Calculated properties

Si2H6* → SiH3SiH2* + H* elementary reaction on Si-terminated IrSi ((011) facet, axes b < a < c) with an Cl precoverage of 8.9 per nm², supercell area of 1.57 nm² by r²SCAN+rVV10//rev-vdW-DF2 (remark: the same calculation in rev-vdW-DF2 missed its lab check on clean surfaces' barriers; it binds differently on the clean surface) → transition-state energy relative to that on the clean surface, both referenced to the gas phase 0.74 eV
bare AlN(10-10), N atom (in C8H24N4Ta; bonded to 2 C and Ta, and to Al of the surface; one of 2 alike) of reacted Ta(NMe2)5 (split into C8H24N4Ta (on Al and N) and C2H6N (on Al)), coverage 0.59 per nm² by r²SCAN+rVV10 (remark: other products may be lower) → shortest N–C bond 1.48 angstrom, longest N–C bond length 1.49 angstrom, N–Ta bond length 2.26 angstrom, length of the N-Al bond to the substrate 2.00 angstrom, height h above the top non-H atom of the adsorbate-free slab 1.9 angstrom
surface reaction CH3CH2OH(ads) → CH3CHOH(ads) + H(ads) on Cp-covered Ru(0001) (1.9 Cp nm⁻²), supercell area of 1.59 nm² by RPBE//rev-vdW-DF2 (remark: the clean surface's cell may differ in width) → transition-state energy relative to that on the clean surface, both referenced to the gas phase 0.42 eV
free-standing (211) slab of antipolar orthorhombic (Pbca) ZrO2 with 5 cation layers, planes indexed in a 10.1 × 5.3 × 5.1 Å lattice, strained by +1.5% along both in-plane axes, bare surfaces by PBEsol on r²SCAN+rVV10 geometries (remark: not checked against measurements; it may have no barrier to the lower form; only metastable) → E_surf (mean of both faces, relative to the equally strained crystal) 1.25 J m⁻², excess energy over the strain-free bulk monoclinic polymorph (P21/c) 430.7 meV per cation, size of the vacuum-level shift from one face to the other 0.00 eV
α-cristobalite SiO2(101) with 4.9 single silanols per nm², band of the symmetric C-H stretch of CH3 bonded to C (6 modes per cell) at the reacting site after the step O-H* + Hf(NEt2)4 → O-Hf(NEt2)3* + HNEt2, 1.6 nm² cell by GGA-PBEsol (remark: not checked against measurements; the product may have lower forms; rough, from few k-points) → IIR per cell (in-plane, x + y) 110 km/mol
NiAl (Pm-3m), K on Ni's site by RPBE on r²SCAN geometries (remark: not checked against measurements; may not be converged with the cell's size) → K impurity formation energy, referenced to bulk K and bulk Ni 6.69 eV
gaseous Zr(NH2)3(NMe2), name: triamido(dimethylamido)zirconium by binary-encounter-Bethe (BEB) theory on G0W0 levels//ωB97X-D3(BJ) (remark: not checked against measurements) → ionization rate constant Kiz for Maxwellian electrons at Te = 2 eV 1e-15 m³/s, ionization rate constant Kiz for Maxwellian electrons at Te = 3 eV 6.7e-15 m³/s, ionization rate constant Kiz for Maxwellian electrons at Te = 5 eV 3.7e-14 m³/s, ionization rate constant Kiz for Maxwellian electrons at Te = 10 eV 1.7e-13 m³/s
Sc–O bond cleavage in ScCl2(H2O)-OSc(OH)2(H2O) (a cluster model of Sc2O3) by F⁻ in aqueous solution, explicit solvation by 3 further H2O, 1 mol dm⁻³ etchant, mechanism in which the metal first coordinates the new ligand by ωB97M-V/SMD//B3LYP-D4 (remark: this method missed its lab check; another path, with a much lower barrier, may be taken instead; the metal has fewer neighbors than in many solids, so may react far more easily than its film; the metal may hold too few waters; ωB97M-V's barriers on metals are below measured ones; forms with a further bridge, which can be much lower, were left out) → Gibbs free energy of activation ΔG‡ at 25 °C for the greatest climb from the reactants or any previously reached minimum 51.1 kJ mol⁻¹, log10 of the pseudo-first-order Eyring rate constant per bond in s⁻¹ at 25 °C and 1 mol/L etchant 3.8
diamond-cubic Ge (Fd-3m), Hg on Ge's site, in its lowest form at each charge by DD-r²SCAN (remark: the spin is unsure) → relaxation volume ΔV_rel of the 0 charge state 10.2 Å^3, biaxial strain coefficient of the formation energy, (001) plane, tensile strain positive, charge state q = 0 -61 meV/%, dE_f/dε for uniaxial stress ∥ [110] (ε > 0 in tension, q = 0, min. over orientations) -57 meV/%, strain sensitivity of the defect formation energy under [110] uniaxial tensile stress, signed maximum over orientations (q = 0) -3 meV/%
diamond(111) with H covering the rest of the surface, reaction F* + H* → HF(g) (recombinative desorption) at two neighbouring top atoms (C-F and C-H), cell area 0.88 nm² by RPBE//r²SCAN+rVV10 (remark: not checked against measurements; a structure isn't fully relaxed) → E(separated products) − E(initial state) 3.02 eV
gas-phase reaction TaCpCl4 → TaCl4 + Cp by a collision-limit estimate on PBE0-D3(BJ) (remark: not checked against measurements) → log10 of an upper bound on the high-pressure rate constant in s⁻¹ at 200 °C -9.9, log10 of an upper bound on the high-pressure rate constant in s⁻¹ at 300 °C -4.7, log10 of an upper bound on the high-pressure rate constant in s⁻¹ at 400 °C -1.0
GaAs (F-43m, #216), Mn substituting for Ga at the As core of the full 60° dislocation, Burgers vector 1/2⟨110⟩, line along ⟨110⟩, glide plane (111), core structure: glide set, with a 5/7 ring and a single period, one defect per 16.0 Å of line by r²SCAN → shortest bond length of Mn at the dislocation core in the -1 charge state 2.54 angstrom, net atomic charge of Mn at the dislocation core from Löwdin population analysis, charge state -1 1.10 e, Hirshfeld magnetic moment of Mn at the dislocation core in charge state -1 4.49 Bohr magnetons, lowest-energy site to core center distance (q = -1) 3.8 angstrom, ΔV/V (Voronoi) of its most favorable site in the clean core (q = -1) 10.9 %
reaction Al(acac)I* → Al(acac)* + I* on Al/Cu-terminated θ-CuAl2(101), acac: acetylacetonate by rev-vdW-DF2 → aluminum-iodine distance in the activated complex (bond being broken) 3.22 angstrom, imaginary frequency of the transition state (magnitude, rigid slab) 33 1/cm, q_ads(TS), net Bader charge 0.28 e, ZPE correction to the forward barrier 0.01 eV
4H-SiC, Mg-Be pair (MgSi–BeSi), lowest formation energy configuration for each q by HSE (remark: the spin is unsure; its two charges lie on unlike sites or axes; it may have changed its form; not checked against measurements) → (-1/-2) charge transition level above the VBM at +2% biaxial strain in the (001) plane 0.987 eV
HfO2 (Pca21), Al on Hf's site next to Si on Hf's site, charge 0, spin 1/2, about C1 symmetry, nucleus: Al with 5 O at 1.86 to 1.95 Å, part of the defect, 1.95 Å from the atom with the most spin by PBEsol on HSE06 geometries (remark: a lower, rearranged state exists; the electron may be partly the host's own) → e²qQ/h of ²⁷Al -4.57 MHz, N↑ − N↓ in the atom's Voronoi cell -0.007 electrons
gaseous HfH2, name: hafnium dihydride by ωB97M-V//ωB97X-D3(BJ) (remark: spin-contaminated) → adiabatic electron affinity (AEA) 0.54 eV
wurtzite GaN (P63mc), Ca on Ga's site next to Mg on Ga's site, charge 0, spin 1, about C1 symmetry, nucleus: N with 2 Ga at 1.93 Å, 1 Mg at 2.09 Å and 1 Ca at 2.23 Å, with the most spin by PBEsol on HSE06 geometries → a_iso(¹⁴N) 6.96 MHz, axial part b of the ¹⁴N hyperfine interaction (A∥ = a_iso + 2b) 12.0 MHz, ¹⁴N nuclear quadrupole coupling constant 2.33 MHz, N↑ − N↓ in the atom's Voronoi cell 0.531 electrons
Si–O bond-breaking reaction of the SiO2 model cluster Si(OSiH3)2(OH)-OH with HF and HCl in water, explicit solvation by 3 extra waters, 1 molar etchant in preassociated form, associative channel by LC-ωPBE-D3(BJ)/SMD//B3LYP-D4 (remark: this method missed its lab check) → Gibbs free energy of activation ΔG‡ at 25 °C for the greatest climb from the reactants or any previously reached minimum 63.1 kJ mol⁻¹, lg(k/s⁻¹) per bond from Eyring theory at 25 °C and c(preassociated etchant) = 1 mol/L 1.7
MoO2Cl2(ads) → MoOCl2(ads) + O(ads) on Mo3Si(110) (Si termination, Si precoverage 8.9 nm⁻²), supercell area of 1.35 nm² by rev-vdW-DF2 (remark: this method missed its lab check on clean surfaces' barriers; an adsorbed state may be short-lived) → barrier height from the adsorbed reactant to the transition state 0.44 eV
the gas-phase dissociative electron attachment e⁻ + TeMe(NEt2) → Te(NEt2) + CH3⁻ by PBE0-D3(BJ)//ωB97X-D3(BJ) (remark: not checked against measurements) → thermochemical threshold at 0 K 2.09 eV
CH3C(CH3)NCH adsorbed on Ni/Si-terminated NiSi(010) (axes b < a < c) by RPBE//rev-vdW-DF2 (remark: the same calculation in rev-vdW-DF2 missed its lab check) → ΔEf (vs. CH4(g), NH3(g), H2(g)) 4.76 eV
monoclinic Ga2O3, vacancy-Li pair (VO–LiGa), charge +1, spin 1/2, on the Ga site with 4 O at a mean 1.84 Å and the O site with 3 Ga at a mean 1.91 Å, about C1 symmetry, nucleus: Ga with 4 O at 1.83 to 1.86 Å, 3.34 Å from the atom with the most spin by PBEsol on HSE06 geometries (remark: the isotropic part lacks core polarization) → A_iso(⁶⁹Ga) -22.6 MHz, anisotropic part (A∥ − a_iso)/2 of the ⁶⁹Ga hyperfine interaction 0.67 MHz
Sc single atom + V_S(top) + V_S(bottom), nearest pair, in free-standing 1T-TiS2 monolayer by r²SCAN+rVV10 (remark: not checked against measurements; the empty opening is metastable; assumes that the spin changes freely; at its deepest site the atom has taken the place of one Ti, which it pushed off) → activation energy for penetration of the sheet from its lowest-energy site 1.27 eV
Ti3SiC2 (P63/mmc, #194), vacancy-mediated migration of Bi, substituting for Si, as a complex with a vacant Si site by PBEsol on r²SCAN geometries (remark: not checked against measurements) → solute–vacancy binding energy (positive = attractive) 0.13 eV
bixbyite In2O3 (Ia-3, #206), Mg-Al pair (MgIn–AlIn), charge 0, spin 1/2, on the In site with 6 O at a mean 2.18 Å and the In site with 6 O at a mean 2.19 Å, about C1 symmetry, nucleus: Mg with 5 O at 2.01 to 2.28 Å, part of the defect, 2.6 Å from the atom with the most spin by PBEsol on HSE06 geometries (remark: a lower, rearranged state exists; the isotropic part lacks core polarization) → A_iso(²⁵Mg) 2.15 MHz, ²⁵Mg axial hyperfine parameter b (A∥ = a + 2b) -0.10 MHz
dissociation of Rh(cyclo[CCHCHCHCH])(COD)* into Rh(COD)* and cyclo[CCHCHCHCH]* on the Rh(100) surface, cod: 1,5-cyclooctadiene by r²SCAN+rVV10//rev-vdW-DF2 (remark: the same calculation in rev-vdW-DF2 missed its lab check; an adsorbate's ring lies on the surface, and has nearly left its metal) → barrier height from the adsorbed reactant to the transition state 0.69 eV
β-Si3N4, O-Al pair (ON–AlSi), at the N site with 3 Si neighbors (average distance 1.73 Å), spin moment 1 μB in the -1 charge state and 0 μB in the -2 charge state by HSE (remark: one charge is never the lowest (negative U); the pair isn't bound at some charges; such barriers missed their lab check, and real ones can be far lower) → classical electron trapping barrier from configuration-coordinate potential energy curves, defect charge -1 before capture 0.02 eV, Marcus barrier for conduction-band electron capture by the -1 charge state 0.02 eV, Marcus barrier for hole capture in charge state -2 1.54 eV
single W adatom on Ta(110) with Ni in a quarter of its top layer by GGA-PBEsol (remark: the same calculation in r2SCAN+rVV10 missed its lab check on metal adatoms; the added element's arrangement is assumed; one such structure, met by chance) → adsorption energy referenced to the free atom, for the incorporated or reconstructed state -8.648 eV
decomposition of adsorbed CHC(C)O to adsorbed CCO and adsorbed CH on the Ir(100) surface by RPBE//rev-vdW-DF2 → barrier height from the adsorbed reactant to the transition state 0.79 eV
amorphous In-Ga oxide (In:Ga = 2:1), O atom (bonded to 4 In at 2.08 to 2.33 Å), defect-free, quenched sample 8 by HSE06 on r²SCAN geometries (remark: such values missed their lab check; a learned potential made the glass) → ¹⁷O quadrupole coupling C_Q (eQV_zz/h) 3.30 MHz
Si–N bond cleavage in water of the SiON model cluster Si(OSiH3)(NH2)2–NHSiH3 by HF with added H3PO4, explicit solvation by 3 extra waters, 1 molar etchant in preassociated form, associative channel by ωB97M-V/SMD//B3LYP-D4 (remark: this method missed its lab check) → relative electronic energy of TS1 (Si–F bond forming, separated reactants = 0) -69.7 kJ mol⁻¹, electronic energy of formation of the first intermediate (adduct) from the isolated reactants -129.3 kJ mol⁻¹, electronic energy of the second saddle point (H transfer) relative to the separated-reactant asymptote -127.7 kJ mol⁻¹, electronic energy of the second reaction intermediate (adduct) measured from the reactants at infinite separation -163.9 kJ mol⁻¹, TS3 electronic energy referenced to the free reactants (Si-O bond-forming step) -128.2 kJ mol⁻¹, ΔE_elec of the adduct intermediate Int3 vs. separated reactants -162.3 kJ mol⁻¹
hexafluoroacetylacetone (enol) adsorbed on bare hexagonal La2O3(0001), coverage 0.83 per nm², intact by r²SCAN+rVV10 → net atoms-in-molecules (Bader) charge on the adsorbate -0.37 e, adsorption-induced vacuum level shift 0.67 eV